Calculated properties

Cl₆K₂Si [Fm3̄m], cell parameters taken from Rb₂SiCl₆; HSE06; calculated smallest direct gap: 4.737 eV
GaLiMgO₃ [Imm2]; r²SCAN; volume: 8.8 Å³ per atom
ordered Sc₀.₅Ga₀.₅N [R3̄m]; evGW0@r2SCAN; calculated band gap: 2.77 eV
Ag₃Ca₂Sn [R3̄m]; HSE06 (remark: doubtful: it includes the strain energy of another functional's geometry); formation energy: -0.34 eV per atom
RhPdO2 [R-3m], -3% uniaxial strain along [11-20]; revTPSS; density of states within about 0.2 eV of the Fermi level: 0.150 states/eV per atom
Ga4SnSb2Te [I-42m], at 8 GPa; MS0; calculated band gap: 0.62 eV
Nb₂S₈WZr [P3m1]; optPBE-vdW; formation energy: -1.18 eV per atom
CNb₃ [Cmcm]; PBEsol (remark: without LO-TO splitting); highest zone-center phonon frequency: 492 cm⁻¹
C₅V₂W₃ [Amm2]; r²SCAN; calculated band gap: 0.00 eV
BeCd₃S₂Se₂ [R3m], -0.5% biaxial strain parallel to (101̄0); PBEsol (remark: without LO-TO splitting); highest zone-center phonon frequency: 591 cm⁻¹
ScHfN [P-6m2]; r2SCAN-L; formation energy: -1.32 eV per atom
Mg₃Sc₄Ti [P4/mmm]; MS-B86bl; formation energy: 0.00 eV per atom
chalcopyrite cadmium silicon diarsenide, +3% shear deformation between [110] and [001]; PBEsol; lowest optical phonon at the zone centre (negative if imaginary): 44.67 cm⁻¹
BGaP₂ [P3m1], (0001) plane strained biaxially by +3%, remaining dimensions unchanged; HSE06; lowest optical phonon at the zone centre (negative if imaginary): 76.11 cm⁻¹
GeNiPd [P4/nmm]; rev-vdW-DF2 (remark: without LO-TO splitting); highest zone-center phonon frequency: 283 cm⁻¹
Ga₂N₅Y₃ [R3m]; PBEsol (remark: doubtful); static dielectric constant: 14.1
SSbZn [Pmn2₁]; r²SCAN; volume: 24.6 Å³ per atom
Al₄NSb₃ [I4̄2m], under uniaxial strain of +3% in the [110] direction; HSE03+SOC; calculated smallest direct gap: 0.571 eV; energy relative to the unstrained cell: 6.333 meV/atom; uniaxial stress, positive in tension: 2.900 GPa
ordered AlAs₀.₂₅Sb₀.₇₅ [P3m1], under uniaxial strain of -1.5% in the [0001] direction; r²SCAN; energy relative to the unstrained cell: 2.342 meV/atom; uniaxial stress, positive in tension: -1.793 GPa
Cd2Hg3STe4 [Cm], -2.4% uniaxial strain along [010]; LDA; energy relative to the unstrained cell: 2.584 meV/atom; uniaxial stress, positive in tension: -1.087 GPa
InTa₃ [P4/mmm]; r²SCAN; density of states within about 0.2 eV of the Fermi level: 0.515 states/eV per atom; mean Fermi velocity: 4.206 10⁵ m/s
HfMnRhRu [F4̄3m]; r²SCAN; lattice constant a: 6.275 Å; density: 11.76 g/cm³; mean distance to the nearest neighbour: 2.717 Å
Be2C3 [Pnnm]; r²SCAN; mean electron effective mass: 0.35 electron masses
Au₂Pd₃Zr [Cmmm]; SevenNet-l3i5 (machine-learned potential) (remark: without LO-TO splitting); highest zone-center phonon frequency: 167 cm⁻¹